DFT results

Calculations on the monoclinic IS₂SbSr(110) surface (P2₁/m) (slab thickness = 8.4 Å) with HISS yield an ionisation energy of 6.87 eV.

With MS-B86bl, we obtain for the neutral Br vacancy in a sheet of BrH₃O (supercell size: 35 atoms) (remark: doubtful) an ionisation energy of 4.07 eV.

With BEEF-vdW, we obtain for the tetragonal LaOPZn(100) surface (P4/nmm) (slab thickness = 10.0 Å) an ionisation energy of 4.12 eV.

Calculations on the trigonal BaGaGeH(11-20) surface (P3m1) (slab thickness = 6.5 Å) with r2SCAN meta-GGA yield an ionisation energy of 3.69 eV.

With DFT (PBEsol), we obtain for a (010)-oriented film of Ga₂HgSe₂ (t_film ≈ 9 Å, surface ∥ parent {11-20}_hex) an ionisation energy of 5.01 eV.

With HISS, we obtain for the tetragonal AlCu₂InTe₄(100) surface (I-42m) (slab thickness = 9.1 Å) an ionisation energy of 5.23 eV.

With HISS, we obtain for the tetragonal OPoSr₂(100) surface (P4/nmm) (slab thickness = 9.6 Å) an ionisation energy of 4.13 eV.

With r2SCAN+D3(BJ)-ATM+SOC, we obtain for the monoclinic As₂BK₃(110) surface (C2/c) (slab thickness = 12.6 Å) an ionisation energy of 2.95 eV.

With DFT (PBEsol), we obtain for the orthorhombic BaBr₃Rb(100) surface (Pmmn) (slab thickness = 9.8 Å) an ionisation energy of 5.95 eV.

With SG4, we obtain for the trigonal H₂SSeY₂(11-20) surface (P-3m1) (slab thickness = 3.8 Å) an ionisation energy of 5.53 eV.

With DFT-LDA, we obtain for a (101)-oriented film of CdO (thickness of about 10 Å, with substitution of the outermost Cd by Zn) an ionisation energy of 6.09 eV.

Calculations on the trigonal LaLi₂NaP₂(11-20) surface (P-3m1) (slab thickness = 10.7 Å) with r2SCAN+SOC yield an ionisation energy of 3.91 eV.

With r2SCAN meta-GGA, we obtain for the trigonal AsBeHSr(11-20) surface (P3m1) (slab thickness = 5.9 Å) an ionisation energy of 4.17 eV.

Calculations on the rhombohedral CaCsI₃(10-10) surface (R-3c) (slab thickness = 10.0 Å) with PBEsol+D3 yield an ionisation energy of 5.85 eV.

With r2SCAN meta-GGA, we obtain for a Cr dopant on a W site in a sheet of MoTe₄W (1 in every 6 substituted) an ionisation energy of 4.96 eV.

Calculations on the tetragonal AlAs₂In₂P(100) surface (I-4m2) (slab thickness = 4.2 Å) with TPSS yield an ionisation energy of 5.27 eV.